{"compound": "GaP₀.₇₅As₀.₂₅/GaP heterojunction on a (001) GaP substrate", "method": "HSE06+SOC", "electron barrier from the first layer into the second [eV]": 0.015, "hole barrier from the first layer into the second [eV]": 0.216, "calculated first layer's gap [eV]": 1.987, "calculated second layer's gap [eV]": 2.218}
{"compound": "β-Ga1.5Al0.5O3/β-In0.25Al0.75GaO3 heterojunction on a (2̄01) β-In0.25Al0.75GaO3 substrate", "method": "a dielectric-dependent hybrid+SOC", "electron barrier from the first layer into the second [eV]": 0.197, "calculated first layer's gap [eV]": 5.390, "calculated second layer's gap [eV]": 5.516}
{"compound": "PbHfO₃/KTaO₃ heterojunction on a (001) BiSc₀.₂₅In₀.₇₅O₃ substrate", "method": "a dielectric-dependent hybrid+SOC", "remark": "this method failed a lab check: barrier for electrons", "electron barrier from the first layer into the second [eV]": -0.699}
{"compound": "In₀.₃₇₅Ga₀.₆₂₅As₀.₁₈₇₅Sb₀.₈₁₂₅/InAs₀.₆₂₅P₀.₀₆₂₅Sb₀.₃₁₂₅ heterojunction on a (001) InAs substrate", "method": "HSE06+SOC", "electron barrier from the first layer into the second [eV]": -0.503, "hole barrier from the first layer into the second [eV]": 0.291, "calculated first layer's gap [eV]": 0.279, "calculated second layer's gap [eV]": 0.067}
{"compound": "Al₀.₆₂₅In₀.₃₇₅As/In₀.₈₇₅Al₀.₁₂₅As₀.₆₂₅P₀.₃₇₅ heterojunction on a (110) InP substrate", "method": "HSE06+SOC", "electron barrier from the first layer into the second [eV]": -0.431, "hole barrier from the first layer into the second [eV]": -0.146, "calculated first layer's gap [eV]": 1.559, "calculated second layer's gap [eV]": 0.981}
{"compound": "β-Ga₂O₃/β-Ga₀.₅Al₁.₅O₃ heterojunction on a (001) β-Al₀.₅Ga₁.₅O₃ substrate", "method": "a dielectric-dependent hybrid+SOC", "electron barrier from the first layer into the second [eV]": 1.317, "calculated first layer's gap [eV]": 5.150, "calculated second layer's gap [eV]": 6.753}
{"compound": "Hg₀.₅₆₂₅Mg₀.₄₃₇₅Se₀.₁₈₇₅Te₀.₈₁₂₅/CdTe heterojunction on a (110) CdTe substrate", "method": "HSE06+SOC", "electron barrier from the first layer into the second [eV]": 0.493, "hole barrier from the first layer into the second [eV]": -0.045, "calculated first layer's gap [eV]": 0.818, "calculated second layer's gap [eV]": 1.266}
{"compound": "In₀.₆₂₅Ga₀.₃₇₅As₀.₅₆₂₅P₀.₄₃₇₅/InP heterojunction on a (110) InP substrate", "method": "HSE06+SOC", "electron barrier from the first layer into the second [eV]": 0.194, "hole barrier from the first layer into the second [eV]": 0.301, "calculated first layer's gap [eV]": 0.889, "calculated second layer's gap [eV]": 1.384}